Simulation summary

* Sb2 Se6 Sn3 [P-31m, no. 162], Al-on-Sn substitution (Al_Sn) (site 2 of 2), 1 in 9: GGA-PBEsol substitutional energy -0.06 eV
* PtAg3 [Pm-3m], Ga substituting for Ag, 1 in 24: optB86b-vdW (remark: doubtful: it includes the strain energy of another functional's geometry) substitutional energy -1.18 eV
* S (elemental sulfur) [P3_2, no. 145], substitutional Mg (Mg_S) (site 1 of 2), 1 in 27: HSE06+D3(BJ) substitutional energy -1.13 eV
* Sc4Pt2PdCu [R-3m], Ga substituting for Pt, 1 in 8: r2SCAN+rVV10+SOC (remark: doubtful: it includes the strain energy of another functional's geometry) substitutional energy 1.20 eV
* Ba1 Mn1 P2 Rh1 [I-4m2, no. 119], Re-on-Mn substitution (Re_Mn), 1 in 5: GGA-PBEsol substitutional energy 0.42 eV
* beta-trisilicon tetranitride [P6_3/m, no. 176], Li-on-Si substitution (Li_Si), 1 in 18: GGA-PBEsol (remark: doubtful) substitutional energy 7.40 eV
* Ag5 Ca4 Mg1 [P4/mmm, no. 123], Sn-on-Mg substitution (Sn_Mg), 1 in 4: r²SCAN (remark: doubtful) substitutional energy 0.11 eV
* Si2GeSn [R-3m], Co substituting for Si (next to 3 Ge and 1 Sn), 1 in 16: optB88-vdW (remark: doubtful: it includes the strain energy of another functional's geometry) substitutional energy 1.10 eV
* Ni2 Si2 Zr1 [I4/mmm, no. 139], Ir-on-Si substitution (Ir_Si), 1 in 10: OFR2 (remark: doubtful: it includes the strain energy of another functional's geometry) substitutional energy 1.76 eV
* In1 S2 Y4 [P2_1/m, no. 11], Ge-on-In substitution (Ge_In), 1 in 4: PET-MAD-S 1.6 (machine-learned potential) substitutional energy -0.64 eV
* D024 ZrPt3, Y-on-Zr substitution (Y_Zr) (site 2 of 2), 1 in 8: r2SCAN+D3(BJ)-ATM substitutional energy 0.00 eV
* Ag6 Al4 Y1 [P-6m2, no. 187], Cd-on-Ag substitution (Cd_Ag) (11-fold site), 1 in 18: rev-vdW-DF2 (remark: doubtful: it includes the strain energy of another functional's geometry) substitutional energy 0.23 eV